According to AFQMC, α-LiGaO2 has a cohesive energy (E_coh) of 4.768 eV per atom. According to PET-OMat-S (machine-learned potential), chalcopyrite CuInSe2 (I-42d) (+2.4% biaxial strain in the (110) plane, other dimensions held) has an energy relative to the unstrained structure of 10.92 meV per atom and an average in-plane stress (tensile positive) of 2.698 GPa. According to HSE06, Ba2FeH6 (No. 225) has a calculated energy band gap of 3.4 eV. At the r²SCAN+D3(BJ) level, KHI2 (No. 166) shows an E_f of -1.0 eV per atom. According to r²SCAN, Tl3InP2As2 (No. 5) has a density of 6.819 g/cm3, an average nearest-neighbor distance of 2.609 Å, a lattice parameter along the a axis of 13.67 Å, a lattice parameter b of 6.119 Å, a unit cell dimension c of 6.118 Å and a cell angle beta (conventional cell) of 116.5 °. At the TM level, Pt7Ag (No. 225) shows a mean atomic volume of 15 Å^3/atom. According to HSEsol, Co3NiAl4 (No. 229) has a net spin moment of 0.4 μB per atom. According to r²SCAN, Ni3Sn (No. 194) (-2.4% uniaxial strain along [1-100]) (remark: without LO-TO splitting) has a highest Γ-point phonon frequency of 279 1/cm. According to PBEsol+DMFT, SnFe3Ge2 (No. 191) (-1% uniaxial strain along [11-20]) has a maximum PM-phase persistent d-shell moment of 1.238 μ_B, a largest instantaneous d-shell magnetic moment of 2.030 μ_B and a m*/m_band of 2.893. At the PBEsol level, PdNiAgIn2 (No. 156) shows a bulk modulus B_0 of 116 GPa. At the PET-OMat-S (machine-learned potential) level, CdZn3S2Se2 (No. 38) shows a bulk modulus B_0 of 57 GPa. According to r²SCAN, RbKBr2F2 (No. 63) (+1.5% biaxial strain in the (100) plane) (remark: without LO-TO splitting) has a highest Γ-point phonon frequency of 283 1/cm. At the optB88-vdW level, Pt4AgCu5 (No. 47) shows a calculated energy band gap of 0.0 eV. According to MS-PBEl, La2SbSe (No. 12) has a DOS near E_F (about ±0.4 eV) of 0.440 states/eV per atom. According to PBEsol, ScInN2 (No. 166) (at 10 GPa) has a wavenumber of the lowest-lying optical phonon at the Brillouin zone centre (negative if imaginary) of 153.7 1/cm, an orientation-averaged phonon thermal conductivity at 300 K of 19.39 W/(m K), a basal-plane (⊥ c) lattice thermal conductivity at T = 300 K of 20.27 W/(m K), a κ_L along the c axis at 300 K of 17.63 W/(m K) and an isotopically pure lattice thermal conductivity κ_pure at 300 K, averaged over x, y and z of 19.42 W/(m K). According to HSE06, Ga2STe2 (I41md) (on the lattice of In2STe2) has a calculated minimum direct energy gap of 1.206 eV. At the PBEsol level, CsAg2RhF6 (No. 148) (+0.8% uniaxial strain along [11-20]) shows an energy relative to the unstrained structure of 0.094 meV per atom and a uniaxial stress (tension positive) of 0.218 GPa. At the SOGGA level, Ti3Zn2Cd (No. 65) shows a DOS near E_F (about ±0.2 eV) of 1.087 states/eV per atom, a spin polarization near the Fermi level of -14.70 % and a largest local magnetic moment (spin contribution) of 0.353 μ_B. According to HSE06, LaRu2GeP (No. 107) has a bulk modulus B_0 of 135 GPa. At the HSE06 level, GaZn5 (P-6m2) shows a DOS near E_F (about ±0.2 eV) of 0.194 states/eV per atom. According to rSCAN, PdNi3Ge2 (No. 99) has a DOS near E_F (about ±0.2 eV) of 0.192 states/eV per atom. At the SCAN+rVV10 level, ZrNi2P2 (P-3m1) shows an E_f of -1.0 eV per atom. At the r²SCAN level, Mg3Hf2TiIr3Ga3 (No. 44) shows a wavenumber of the lowest-lying optical phonon at the Brillouin zone centre (negative if imaginary) of 69.13 1/cm, a mean high-frequency relative permittivity of 18.01 and a static refractive index n(0) averaged over directions of 4.243. At the HSE06 level, Sr2STe (No. 166) shows a calculated energy band gap of 2.4 eV.